According to optB88-vdW//rev-vdW-DF2, SiH(CH3)3* on Ru(0001) bearing 3.1 pre-adsorbed N,N′-dimethylacetamidinate (Me-amd) ligands per nm² (1.59 nm² cell, Me-amd: N,N'-dimethylacetamidinate) (remark: the same calculation in rev-vdW-DF2 missed its lab check on clean surfaces) has a chemisorption or physisorption energy (negative if bound) of -0.56 eV.
According to RPBE//rev-vdW-DF2, AlH3(N(CH3)3) adsorbed on Mo(110) precovered with 2.9 (CH3)3CN per nm² (1.75 nm² cell) (remark: the same calculation in rev-vdW-DF2 missed its lab check on clean surfaces; it may split as it lands) has a chemisorption or physisorption energy (negative if bound) of -0.68 eV.